| Crystal | Space group | System | Functional | Remark | Result |
|---|---|---|---|---|---|
| TaBaRbO4 | P4/nmm | (001) surface | r²SCAN | - | ionization potential 3.73 eV |
| BeSiAs2 | Pmc21 | (010) surface | r²SCAN | - | ionization potential 5.15 eV |
| AlCsSb4 | Pnma | (103) surface | r²SCAN | perhaps lowered by a distortion | specific surface energy 0.43 J/m^2 |
| V2In2O7 | Fd-3m | - | r2SCAN+U | - | formation energy -2.16 eV per atom |
| In2PtPd | Fm-3m | (211) surface | r²SCAN | - | specific surface energy 0.98 J/m^2 |
| V7CH3Se14 | P3 | scheme: MBD-FI, parts: layers | HSE06 without dispersion (on r2SCAN+rVV10's structures) | - | HSE06 exfoliation energy without dispersion correction -2.9 meV/Å^2 |
| Ga4YCa | P6/mmm | (10-13) surface | r²SCAN | - | specific surface energy 1.06 J/m^2 |
| SrRu2O4 | P21/m | - | r²SCAN | - | volume per atom 13.0 Å^3/atom |
| Si9C9F | P-3m1 | gap: HSE06 | the Bethe-Salpeter equation (on r2SCAN's bands) | - | BSE-calculated electron–hole binding energy of the lowest-lying spin-singlet exciton 0.244 eV; E(first non-dark singlet) − E(S1) 41 meV; singlet–triplet exchange splitting of the lowest exciton 16.0 meV |
| Hg2KI | Cmcm | - | r2SCAN+rVV10 | - | formation energy -0.76 eV per atom |
| CdSr2TeO6 | P21/c | - | r²SCAN | - | net magnetic moment μ 0.00 Bohr magnetons per atom |
| Ni3Se4O15 | C2/c | - | r2SCAN+U+rVV10 | - | volumetric mass density 4.34 g/cm^3; energy relative to competing phases 46 meV atom⁻¹ |